Within r2SCAN, an O vacancy near the interface of amorphous SiO2 on amorphous InGaZnO4 (model 2) (1.8 Å into the amorphous SiO2 from interface 1, total charge 0, reaction: Si-Si + a free H atom → Si• + H-Si, or a bridge of H) (remark: one path at one site in one model; may include a change elsewhere in the stack; not checked against measurements) is found to have an energy of the initial state relative to the neutral site alone and a free H atom of 0.02 eV, an energy of the transition state relative to the neutral site alone and a free H atom of 0.09 eV and an energy of the final state relative to the neutral site alone and a free H atom of -2.52 eV.

Within r2SCAN, a substitutional platinum dopant next to an interstitial fluorine atom in diamond cubic elemental silicon (space group Fd-3m, #227) (charge -1, C1 but nearly Cs symmetry, local vibrational mode: the only one found about its light atoms, mainly a stretch of Si-F) (remark: further local modes may be missing) is found to have an isotope shift of the harmonic wavenumber (³⁰Si in place of ²⁸Si at a Si 1.64 Å from the defect's F) of -10.3 cm-1.

The etch step (*O)2SiF2 + HCOOH(g) → (*O)SiF2(OCHO) + *OH (HCOOH breaking the Si-O back bond) on OH-terminated α-quartz SiO2(0001) (9.7 geminal silanols/nm²) (1.44 nm² cell) was studied in rev-vdW-DF2//r²SCAN+rVV10 (remark: r2SCAN+rVV10 missed its lab check on barriers), where its activation barrier (from the adsorbed state) equals 1.89 eV, its transition-state energy (relative to the separated reactants) equals 1.18 eV and its reverse barrier equals 0.45 eV.

An In atom (bonded to 6 O; 2.52 Å from the defect) at an O vacancy holding one H (charge +1; as H on metal; the missing O was bonded to 3 In; nearest metals In at 2.0 Å, In at 2.3 Å, In at 2.5 Å, Zn at 3.6 Å and In at 3.7 Å) in amorphous 3:1:2 indium-gallium-zinc oxide was studied in HSE06 on r²SCAN geometries (remark: such values missed their lab check, which had only other elements; a learned potential made the glass), where its quadrupole coupling C_Q of ¹¹⁵In equals -264 MHz.

Within ωB97X-D3(BJ), gaseous GaMe3(PMe3) (name: trimethyl(trimethylphosphine)gallium) is found to have a zero-point energy of 6.052 eV.

The recoil ejection of SiCl from the surface of (100) face of Si0.5Ge0.5 with a dimer reconstruction of 2×1 periodicity and one chemisorbed chlorine per dimer atom (kick along the outward normal to the group SiCl as a whole, which has 1 Si-Si and 2 Si-Ge bonds to the surface and whose Si lies 2.05 Å below the highest atom, 1.22 nm² cell at 0 K) was studied in r²SCAN molecular dynamics (remark: not checked against measurements), where its outward kinetic energy left to the SiCl once it has escaped (estimated after a recoil of 7.958 eV) equals 0.22 eV and its outward kinetic energy left to the SiCl once it has escaped (estimated after a recoil of 8.396 eV) equals 0.83 eV.

A chromium dopant on a silicon site in 4H-carborundum (in its lowest form at each charge) was studied in HSE06 (remark: not checked against measurements), where its change in formation energy at a hydrostatic volume change of -1.5% (charge 0) equals 64 meV, its change in formation energy at a hydrostatic volume change of +1.5% (charge 0) equals -63 meV, its change in formation energy at -2% biaxial strain in the (001) plane (charge 0) equals 161 meV, its change in formation energy at +2% biaxial strain in the (001) plane (charge 0) equals -186 meV, its change in formation energy at -1% strain under uniaxial stress along [100] in the most favourable orientation (charge 0) equals 32 meV and its change in formation energy at +1% strain under uniaxial stress along [100] in the most favourable orientation (charge 0) equals -37 meV.

a short-circuited Pt(001)/PbTiO3(001)/Pt(001) capacitor with a tetragonal P4mm film (17 cation planes thick, ending in TiO2, fcc Pt strained to fit the film, abrupt single-domain model, with Nb in place of all the outermost cations at its top interface, polarized away from the top interface) was studied in TASK on r²SCAN+rVV10 geometries (remark: not checked against measurements), where its out-of-plane electric field in the film (negative if it opposes the polarization) equals 0.5 MV/cm.

Within r2SCAN, a titanium dopant on a silicon site in beta-trisilicon tetranitride (space group P63/m, #176) (net spin 1 μB at charge -1 and 2 μB at charge -2) is found to have a mass-weighted displacement ΔQ between the charge states (-1/-2) of 1.64 amu^½ Å and a largest displacement of an atom between the charge states (-1/-2) of 0.18 Å.

Within r2SCAN, a-In-Ga-Zn-O (In:Ga:Zn = 5:1:6) containing an H_i defect (162-atom sample no. 7) (remark: a learned potential made the glass; not checked against measurements; the RPA puts such levels lower in energy; the trap may ionise in a larger cell) is found to have a transition level below conduction band (+1/-1, between each charge's most stable site) of -0.73 eV.

Within transition-state theory on optB88-vdW//r²SCAN+rVV10, the reaction HfCp(NMe2)3 → C11H22HfN3* + H* (by C-H scission; HfCp(NMe2)3 = (cyclopentadienyl)tris(dimethylamido)hafnium) at a full inhibitor layer of pyrrole (bound by pyrrole → C4H4N* + ½ H2; 4.0 per nm²) on bare Cu(111) (1.48 nm² cell, gas at 10 Pa) (remark: not checked against measurements; a product has no bond to the surface, and might desorb; an unconfirmed saddle; assumes that the H is carried off; the inhibitors move aside, over an unknown barrier; with estimated vibrations) is found to have a log10 of the net rate per site in s⁻¹, ignoring competing reactions (150 °C) of -0.9, a log10 of the net rate per site in s⁻¹, ignoring competing reactions (250 °C) of -1.2 and a log10 of the net rate per site in s⁻¹, ignoring competing reactions (350 °C) of -1.4.

Within r2SCAN, the basal 30° Shockley partial in GaN (space group P63mc) (Burgers vector 1/3⟨1-100⟩, line along ⟨11-20⟩, glide plane (0001), core structure: Ga core: glide set, with its core atoms paired along the line; N core: glide set, unreconstructed, dipole array with cores 15 Å apart) (remark: not checked against measurements; the cell has little or no gap, so it may not be converged) is found to have a shortest Ga-N bond (at the Ga core) of 1.90 Å, a longest Ga-N bond (at the Ga core) of 2.02 Å and a Ga-Ga bond length (at the Ga core) of 2.65 Å.